Simulation summary

According to CHGNet 0.3.0 (machine-learned potential), Pb2HfNbO6 [No. 123] ((100) in-plane biaxial strain of +1.5%) has an energy relative to the unstrained structure of 5.069 meV atom⁻¹ and a ⟨σ_∥⟩ (tension positive) of 3.690 GPa.
According to DFT-PBEsol, Co3Cu3Sn2 [No. 25] (uniaxial [010] strain of -1.5%) has a longest Co bond length in the first coordination shell of 2.799 angstrom and a mean lateral strain ε_lat of 0.551 %.
According to SCAN, Hf5N5O2 [No. 12] has a computed band gap of 0.0 eV.
At the MACE-MPA-0 (machine-learned potential) level, Au8O3S [No. 111] shows a lowest ω_opt(Γ) (< 0 if imaginary) of 11.60 cm⁻¹.